First-principles data

* (001)-oriented polar orthorhombic Hf0.5Zr0.5O2 film (space group Pca2_1) between two short-circuited RuAl(110) electrodes, 8 cation planes thick, ordered alloy, CsCl-type RuAl strained to fit the film, abrupt single-domain model, polarization counted from cubic fluorite, with 1/2 F added for each outermost cation at its top interface, polarized away from the top interface, at the interface that the polarization points away from: r2SCAN+rVV10 (remark: not checked against measurements) areal density of Hf(film)–Ru(electrode) contacts 3.8 per nm², shortest contact distance between film Hf and electrode Ru atoms 3.06 angstrom, mean contact distance d(Hf_film–Ru_electrode) 3.37 angstrom, areal density of Zr(film)–Ru(electrode) contacts 3.8 per nm², shortest contact distance between film Zr and electrode Ru atoms 3.08 angstrom, mean contact distance d(Zr_film–Ru_electrode) 3.37 angstrom